Simulation summary

When polar orthorhombic (Pca21) HfO2 with uncompensated vacancies on 6.25% of the O sites (stress-free, Hf32O60 cell) is calculated with r2SCAN (remark: not checked against measurements), the ε_r^S (static, mean) is 22.4, the orientationally averaged ε_∞ is 5.74, the clamped static relative permittivity along a (long axis) is 20.9, the clamped static relative permittivity along b is 24.2 and the ε_cc(0) at fixed strain, c being the polar axis is 22.2. When sigma-9 (221)[11̄0] symmetric tilt grain boundary in bcc Mo containing P (most favorable interstitial site, 1 solute per 0.89 nm² of boundary) is calculated with r2SCAN (remark: this method missed its lab check), the segregation energy from substitutional solution in bulk molybdenum (negative when the solute is bound) is -2.26 eV. When the elementary step CH₃C(CH₂)CCH* → CH₂C(CH₂)CCH* + H* on the Ru/Si-terminated (110) surface of RuSi in the CsCl structure type is calculated with harmonic transition-state theory on r2SCAN+rVV10//rev-vdW-DF2 (remark: the same calculation in rev-vdW-DF2 missed its lab check on barriers), the log₁₀ of the forward rate constant k_f (s⁻¹) at 200 °C is 0.2, the log₁₀ of the forward rate constant k_f (s⁻¹) at 300 °C is 2.5, the log₁₀ of the forward rate constant k_f (s⁻¹) at 400 °C is 4.1, the log10(k_rev/s⁻¹) at 300 °C, per site at unit coverages is 8.8 and the base-10 logarithm of the reactive sticking coefficient at 300 °C is 0.0. When an In atom (neighbours O at 2.09, 2.10, 2.12, 2.17 and 2.33 Å; nearest metal Ga at 3.14 Å; 2.46 Å from the defect) at an O vacancy (charge +1; the missing O was bonded to 3 In and 2 Zn; nearest metals In at 2.4 Å, Zn at 2.4 Å, In at 2.5 Å, Zn at 2.5 Å and In at 2.6 Å) in amorphous oxide with a metal composition of In:Ga:Zn = 4:1:1 is calculated with r2SCAN (remark: a learned potential made the glass; it may ionize in a larger cell; this form is never the stable one in HSE06), the s-channel spin population in the atom's projector augmented-wave sphere is 0.006 electrons, the p-orbital spin population in the atom's PAW sphere is 0.001 electrons and the d spin density integrated over the atom's PAW sphere is 0.001 electrons. We ran rev-vdW-DF2//r2SCAN+rVV10 on the removal of one surface atom as W(g) on O-covered W(110) at a coverage of 10.6 O atoms/nm², starting from the clean surface (simulation cell with a 0.85 nm² cross-section parallel to the surface) (remark: not checked against measurements; an upper bound) and found that its minimum removal energy over the sites sampled, any ligands coming from the surface is 10.61 eV. We ran HSE06 ΔSCF on r2SCAN+rVV10 geometries on a C atom (in C8H14HfNO; bonded to H, 2 C and Hf; one of 5 alike) of the adsorbed product of the step O-Hf(C5H5)(NMe2)2* + MeOH → O-Hf(C5H5)(NMe2)(OMe)* + HNMe2 (earlier: HfCp(NMe2)3 binds at O-H and loses NMe2 as HNMe2) on α-cristobalite SiO₂(101) surface with 4.9 single silanol groups per nm² (surface concentration Γ = 0.61 nm⁻²) (remark: not checked against measurements; the product may have lower forms) and found that its C 1s core-level shift (CLS) referenced to the C atom with H, 2 C and Hf neighbors in an isolated HfCp(NMe2)3 molecule is 0.35 eV. When a 4-atom copper cluster adsorbed on the (2×1)-reconstructed Si(100) surface passivated by one NH₂ and one H per dimer, with all NH₂ aligned on one side of the row is calculated with r2SCAN+rVV10 (remark: this method missed its lab check; reactions weren't searched for, so a lower one may exist), the ΔE (surface-bond-breaking vs lowest-energy intact configuration) is -0.89 eV. When an O atom (neighbours Ga at 1.82 Å (which has 4 O), Zn at 1.92 Å (4 O), In at 2.19 Å (6 O)) in amorphous In-Ga-Zn oxide (In:Ga:Zn = 1:1:4) (defect-free, quenched sample 2) is calculated with r2SCAN (remark: not checked against measurements; a learned potential made the glass), the initial-state contribution to the O 1s binding energy shift from the average over O atoms in the defect-free film is -0.09 eV. We ran HSE06 on r2SCAN geometries on a single K impurity atom in fluorosilicate glass (FSG) (SiOF) with 7% F (E_F = E_CBM − E_g/2) (remark: not checked against measurements; the glass is a bond-switching model) and found that its charge state with the lowest formation energy is 1 e. We ran DD-PBE0 on HSE06 geometries on yttrium incorporated on the silicon sublattice in 4H-SiC (4H polytype, charge 0, spin 1/2, on the quasi-cubic site of Si, about Cs symmetry, nucleus: Si with 4 C at 1.86 to 1.91 Å, 1.88 Å from the atom with the most spin, mean of 3 alike) and found that its integrated spin magnetization in the atom's Voronoi volume is 0.002 electrons. We ran transition-state theory on ωB97M-V//r2SCAN+rVV10 on the reaction OH* + BuPO3H2 → O2P(OH)Bu* + H2O (BuPO3H2 = butylphosphonic acid) on a-HfO₂ with a surface OH coverage of 6.7 per nm² (at a gas pressure of 10 Pa, in a 1.19 nm² simulation cell) (remark: r2SCAN+rVV10 missed its lab check on sticking probabilities; a higher saddle may lie on the way; a lower path may exist; one patch of a glass that a learned potential made; with estimated vibrations) and found that its log10 of the net rate per site in s⁻¹ at 150 °C, ignoring competing reactions is 4.3, its log10 of the net rate per site in s⁻¹ at 250 °C, ignoring competing reactions is 4.3, its log10 of the net rate per site in s⁻¹ at 350 °C, ignoring competing reactions is 4.3 and its log10 of the net rate per site in s⁻¹ at 450 °C, ignoring competing reactions is 4.2. We ran r2SCAN+rVV10 on the reaction B-C + H2 → B-H + H-C of one molecule with one B-C bond in amorphous SiBCN network in which 8% of the atoms are hydrogen (simulation cell Si₂₈B₂₄N₅₄C₈H₁₀) (one typical scissile bond (1.61 Å), attack at B bearing 2 N and 1 C, leaving-group C attached to 1 B and 3 Si at 102°, 110° and 132° to the scissile bond) (remark: barely checked against measurements; the glass is a bond-switching model; other bonds change too; this glass's gap and easiest reactions may be those of defects; probably about 0.2 eV too low, to judge by coupled cluster on molecules) and found that its energy of the transition state with respect to the separated reactants (free molecule and glass) is 2.09 eV and its transition-state energy above the molecule's lowest state beside the bond is 2.25 eV. We ran ωB97X-D3(BJ) on gas-phase ligand exchange between WF₆ and AlH(CH₃)₂ to form WHF₅ and Al(CH₃)₂F and found that its entropy change at 298 K and 1 bar from the separated reactants to the singlet activated complex of step 1 of 2 is -152.3 J/(mol K) and its zero-point part of the activation enthalpy with respect to the separated reactants in step 1 of the 2-step singlet mechanism is 5.6 kJ/mol. When hexagonal Rh₃LuB₂ in P6/mmm, No. 191 ((112̄0) surface orientation, [0001] transport direction, no grain boundaries, purely diffuse surface scattering) is calculated with r2SCAN + a Boltzmann size-effect model (remark: not checked against measurements; its bulk resistivity comes from a calculation that missed its lab check), the 295 K resistivity of a 5 nm-thick film is 19.0 μΩ cm, the 295 K resistivity of a 10 nm-thick film is 17.4 μΩ cm and the 295 K resistivity of a 20 nm-thick film is 16.6 μΩ cm. When MgO in the rock-salt structure (I4/mmm phase, (001) film, biaxial strain of +1%) is calculated with DD-PBE0 on r2SCAN+rVV10 geometries (remark: not checked against measurements), the computed energy band gap is 7.91 eV. We ran HSE06 on r2SCAN+rVV10 geometries on a proton bound to O at the 180° domain wall on (010) in polar orthorhombic (Pca21) HfO2 (with the tetragonal pattern reversed and the polar layers in register, which is locally Pbca, charge +1, defect at (0.25, 0.25, 0.25) of the non-polar parent's cell, 4-fold O site, one defect per 53 Å² of wall, wall moving with oxygen crossing the cation plane) (remark: not checked against measurements) and found that its ΔE‡ for motion of the undefected domain wall, same area of wall is 0.930 eV. When polar orthorhombic (Pca21) HfO2 with La on 12.5% of the cation sites, Ti on 6.25% of the cation sites and compensating vacancies on 3.12% of the O sites (stress-free, one quasi-random Hf26La4Ti2O62 cell) is calculated with r2SCAN+rVV10 (remark: the polar phase is strongly distorted), the cell volume normalised by the number of cation sites is 34.47 Å^3 and the mean polar shift of the anions from ideal fluorite positions is 0.178 Å. We ran CCSD(T)//ωB97X-D3(BJ) on dissociative electron capture by gaseous AlH₂(OH₂) to form the AlH₂⁻ anion and neutral H₂O (remark: not checked against measurements) and found that its thermochemical onset at 0 K is -0.50 eV. When a (112̄0)-oriented surface of hexagonal VSi₂ in P6₂22, No. 180 (outer planes as cut: VSi2/V2Si2/Si2/VSi2 at depths of 0.0/1.1/1.2/2.3 Å) is calculated with optB88-vdW//rev-vdW-DF2 (remark: not checked against measurements), the surface formation energy is 2.19 J m⁻². When the bond-breaking step that turns adsorbed Al(CH₃)F into adsorbed Al(CH₃) plus fluorine adatom on Al/Rh-terminated RhAl(110) is calculated with harmonic transition-state theory on optB88-vdW//rev-vdW-DF2 (remark: the same calculation in rev-vdW-DF2 missed its lab check on barriers), the log₁₀ of the forward rate constant k_f (s⁻¹) at 200 °C is 5.4, the log₁₀ of the forward rate constant k_f (s⁻¹) at 300 °C is 6.8, the log₁₀ of the forward rate constant k_f (s⁻¹) at 400 °C is 7.7 and the log10(k_rev/s⁻¹) at 300 °C, per site at unit coverages is 11.7. When the reaction Mo((CH3)3CN)(N(CH3)2)2* → Mo(N(CH3)2)2* + (CH3)3CN* on Si-terminated Mo3Si(110) is calculated with optB88-vdW//rev-vdW-DF2 (remark: the same calculation in rev-vdW-DF2 missed its lab check), the activation barrier relative to the adsorbed reactant is 0.85 eV. When CO on Se's site in free-standing monolayer 2H-WSe2 is calculated with HSE06 (remark: not checked against measurements), the formation energy when neutral (from graphite, O2 gas and solid Se) is 1.23 eV. We ran transition-state theory on HSE06-D3(BJ)//r2SCAN+rVV10 on the reaction O-H* + MoO2Cl2 → O-MoO2Cl* + HCl at a full inhibitor layer of CF3C2H4SH (bound by CF3C2H4SH + OH* → C3H4SF3* + H2O; 2.7 per nm²) on amorphous Al2O3 with 7.2 OH per nm² (1.11 nm² cell, gas at 10 Pa) (remark: not checked against measurements; an unconfirmed saddle; one patch of a glass that a learned potential made; the slab has a lower form; with estimated vibrations) and found that its lg(k/s⁻¹) for the reaction starting from the adsorbed state, 400 °C is 2.2. We ran r2SCAN on an interstitial O2 molecule in amorphous In-Zn oxide (In:Zn = 2:1) (mean over sites beside voids, Fermi level at the conduction band minimum, against O2 gas) (remark: a learned potential made the glass; not checked against measurements, and a related check on crystals missed; without dispersion) and found that its E^f (q = 0) is 0.84 eV, its E^f (q = -1) is 0.46 eV and its E^f (q = -2) is 0.36 eV.